Simulation summary

## CdLiRbS2 [C2/m, no. 12]
PET-OMAD-S (machine-learned potential) results
remark: without LO-TO splitting
highest optical phonon frequency at Γ: 385 cm^-1

## AuCa3Ge2Sn3 [P-62m, no. 189]
PET-OMAD-S (machine-learned potential) results
remark: without LO-TO splitting
highest optical phonon frequency at Γ: 196 cm^-1